Calculated properties

Q: What does r2SCAN+rVV10 give for one Cu atom on free-standing monolayer 1H-WS2 with a vacancy of one W and all its six S neighbours (remark: not checked against measurements; the empty opening is metastable; the atom falls into the opening, which then holds it; leaving the opening costs more)?
A: The activation energy for penetration of the sheet from the site where it lands is 0.00 eV.

Task: estimate the r2SCAN with semicore states result for a Ga atom (bonded to 4 O at 1.83 to 1.87 Å) in InGaZnO4 in a low-density amorphous state at 5.53 g/cm³ (defect-free, quenched sample 1) (remark: such values missed their lab check; a learned potential made the glass).
Answer: gallium-71 quadrupolar coupling C_Q -14.0 MHz